## one Cr atom adsorbed on 4% biaxially tensile-strained free-standing pristine monolayer 1H-WSe₂, transition state for permeation through the layer
r2SCAN+rVV10 results
remark: the top is a crossing of two electronic states
d_⊥ from the sheet mid-plane: 1.45 Å
QTAIM charge of Cr: 0.76 e
Hirshfeld-partitioned spin magnetization on Cr: 3.20 μ_B
total spin moment M_tot: 2 μ_B
minimum Cr–Se separation: 2.29 Å
minimum Cr–W separation: 2.43 Å

## one Zr atom on a free-standing octahedral (1T) SnS₂ monolayer missing one S atom from the upper face and a nearest S atom from the lower face, transition state for permeation through the layer
r2SCAN+rVV10 results
d_⊥ from the sheet mid-plane: 1.16 Å
QTAIM charge of Zr: 1.61 e
Hirshfeld-partitioned spin magnetization on Zr: 0.00 μ_B
total spin moment M_tot: 0.0 μ_B
minimum Zr–S separation: 2.34 Å
minimum Zr–Sn separation: 2.94 Å

## one S atom on free-standing monolayer 1H-WS2 with two S vacancies, one in each face and as close as they can be, where it lands
r2SCAN+rVV10 results
absolute height relative to the sheet midplane: 1.66 Å
QTAIM charge of S: -0.72 e
magnetic moment of S inside the projector-augmented-wave sphere: 0.00 μ_B
distance from the guest S to the nearest W atom in the sheet: 2.38 Å
maximum displacement of the membrane atoms: 0.14 Å
net spin magnetic moment μ_s: 0.00 μ_B

## one Ca atom on free-standing monolayer 1H-MoS2 with three empty S columns about one ring, at the transition state for passing through
r2SCAN+rVV10 results
d_⊥ from the sheet mid-plane: 2.29 Å
QTAIM charge of Ca: 1.47 e
Hirshfeld-partitioned spin magnetization on Ca: 0.07 μ_B
total spin moment M_tot: 0.0 μ_B
minimum Ca–S separation: 2.70 Å
minimum Ca–Mo separation: 3.01 Å

## one Re atom on free-standing monolayer 1T-PtS2 with two S vacancies, one in each face and as close as they can be, at the transition state for passing through
r2SCAN+rVV10 results
d_⊥ from the sheet mid-plane: 1.20 Å
QTAIM charge of Re: 0.96 e
Hirshfeld-partitioned spin magnetization on Re: 2.51 μ_B
total spin moment M_tot: 3 μ_B
minimum Re–S separation: 2.40 Å
minimum Re–Pt separation: 2.44 Å

## single Mn adatom on free-standing pristine monolayer h-BN under 6% biaxial tensile strain, at the site where it adsorbs
r2SCAN+rVV10 results
remark: this method missed its lab check
d_⊥ from the sheet mid-plane: 3.41 Å

## free-standing graphene sheet with one F atom on it and a V_6 pore (one missing hexagon) whose 6 edge atoms are replaced by N, at the point of landing
r2SCAN+rVV10 results
absolute height relative to the sheet midplane: 1.70 Å
QTAIM charge of F: -0.58 e
magnetic moment of F inside the projector-augmented-wave sphere: 0.06 μ_B
distance from the guest F to the nearest C atom in the sheet: 1.48 Å
maximum displacement of the membrane atoms: 0.45 Å
net spin magnetic moment μ_s: 1 μ_B

## Re adatom on a free-standing 1H-WSe₂ monolayer with two neighbouring V_Se2 column vacancies, top and bottom Se missing in each, at the site where it adsorbs
r2SCAN+rVV10 results
remark: this method missed its lab check
d_⊥ from the sheet mid-plane: 1.21 Å

## one Ta atom adsorbed on 6% biaxially tensile-strained free-standing pristine monolayer 1H-WSe₂, at the site of strongest binding
r2SCAN+rVV10 results
d_⊥ from the sheet mid-plane: 0.00 Å
QTAIM charge of Ta: 1.43 e
Hirshfeld-partitioned spin magnetization on Ta: 0.16 μ_B
total spin moment M_tot: 1 μ_B
minimum Ta–Se separation: 2.57 Å
minimum Ta–W separation: 2.67 Å

## Cs adatom on a free-standing 1H-WSe₂ monolayer with two neighbouring V_Se2 column vacancies, top and bottom Se missing in each, at the site where it adsorbs
r2SCAN+rVV10 results
remark: this method missed its lab check
d_⊥ from the sheet mid-plane: 3.76 Å